| crystal | case | method | remark | result |
|---|---|---|---|---|
| silicon dangling bond back-bonded to three silicon atoms near the interface of SiO2 with Si(001) | 0.7 Å into the Si from interface 2, total charge +1, reaction: Si-H + H in a bond of the channel → bare Si + H2 | HISS | one path at one site in one model; an end point may not be fully relaxed; the same calculation in HSE06 missed its lab check | activation energy of the reverse reaction 0.33 eV |
| oxygen atom at a regular site near the amorphous Al2O3/amorphous InGa3Zn2O8 interface | 2.4 Å into the amorphous InGa3Zn2O8 from interface 1, total charge +1, reaction: O-H → H on another O, sought towards the channel's middle | DFT-r2SCAN | one path at one site in one model; not checked against measurements | activation energy of the reverse reaction 0.16 eV |
| (111) face of germanium capped with chlorine atoms | reaction SiH3(g) + Cl* → SiH3Cl(g) (abstraction by a radical) at a surface Ge atom, 1.25 nm² surface cell | HSE06-D3(BJ)//r2SCAN+rVV10 | r2SCAN+rVV10 missed its lab check on barriers; its electronic state is in doubt | reverse activation energy from the adsorbed products 1.39 eV; overall energy barrier including desorption (largest rise from any state to a later one) 0.40 eV |
| Si(100)-(2×1), with one Cl on each dimer atom | etch step Cl2(g) → Cl (near the surface, with no covalent bond to it) + Cl (on a further Si), with none of the surface's bonds parted (the first reaction of Cl2 near the Si-Ge back bond of (*Ge)SiCl3; once the site has reacted with 2 Cl2; Ge in place of three of the site's Si neighbours), 1.18 nm² cell | RPBE//r2SCAN+rVV10 | r2SCAN+rVV10 missed its lab check on barriers; a higher saddle may lie on the way; another bond may react more easily; includes the strain of a crowded layer; the product is barely a minimum | Ea,rev 0.04 eV |
| α-cristobalite SiO2(101) with single silanols (one OH per surface Si) at 4.9 per nm² | reaction O-GaMe2* → O-Ga(CH2)* + CH4 (hydrogen transfer between ligands; following O-H* + GaMe3 → O-GaMe2* + CH4; the grafted Ga is bonded to one O and one OH of the surface), 1.63 nm² surface cell | r2SCAN+rVV10 | not checked against measurements; a lower path may exist; other bonds change too | reverse activation energy from the adsorbed products 4.16 eV |
| O vacancy near the interface of amorphous Al2O3 on the (001) surface of bixbyite In2O3 | 1.2 Å into the amorphous Al2O3 from interface 1, total charge +2, reaction: H in the O vacancy + H on a nearby anion → the vacancy + H2 | DFT-HSE06 | one path at one site in one model; not checked against measurements | activation energy of the reverse reaction 0.44 eV |
| Si0.5Ge0.5(100)-(2×1), with one Cl on each dimer atom | etch step (*Ge)(*Si)SiCl2 + Cl(g) → (*Si)SiCl3 + *Ge• (Cl• breaking the Si-Ge back bond, from the Si side; once the site has reacted with 1 Cl2), 1.22 nm² cell | RPBE//r2SCAN+rVV10 | r2SCAN+rVV10 missed its lab check on barriers; includes the strain of a crowded layer; its electronic state is in doubt; one random arrangement of the alloy; semilocal DFT tends to lower or remove radicals' barriers; the saddle covers only a later part of the step; the saddle covers only part of the step | Ea,rev 0.65 eV |
| N dangling bond (backed by two Si) near the interface of Si3N4 on Si(001) | 3.0 Å into the amorphous Si3N4 from interface 1, total charge 0, reaction: N• + H2 → N-H + H | HISS | one path at one site in one model; the released atom ends up bonded, not free; an end point may not be fully relaxed; more than one step, with one saddle converged; the path dips below its end; not checked against measurements | activation energy of the reverse reaction 1.29 eV |